First-principles data

## In6P4SbAs [Cm]
Hartree-Fock results
E_mix (ref. In3P2As and In3P2Sb, both Cm): 3.054 meV per atom